First-principles data

Compound; Case; Theory; Remark; Lower end of the Mo–Mo bond-length range [angstrom]; Longest Mo–Mo bond [angstrom]; Shortest Mo–C bond length to the adsorbate [angstrom]; d_max(Mo–C_ads) [angstrom]
clean Mo(110); "surface Mo atom (bonded to 10 Mo, and to 2 C of the adsorbate; level with the adsorbate-free surface's top heavy atom) beside intact adsorbed Mo(CO)6, coverage 0.89 per nm²"; r2SCAN+rVV10; partly dissociated, with a bond stretched by over 18%; 2.64; 3.34; 2.05; 2.62